First-principles data

When ZrF4 + TiCl4 → ZrClF3 + TiCl3F (gas-phase ligand exchange) is calculated with ωB97X-D3(BJ), the Zr–Cl internuclear separation for the new bond in the first-listed product is 2.34 Å, the Mayer bond order of the new Zr-Cl bond in the first product is 1.04, the Hirshfeld atomic charge of zirconium in product 1 is 0.96 e, the Ti-F distance (new bond, second product) is 1.73 Å, the MBO of the newly formed Ti–F bond in product 2 is 1.03 and the partial atomic charge of titanium in the second product (Hirshfeld method) is 0.52 e.